Computed values

GGA-PBE run on Sc2AlN3 (Immm) finished: calculated band gap E_g = 0.5 eV
optB88-vdW run on SnC5 (P3m1) finished: cell volume per atom = 9 Å3/atom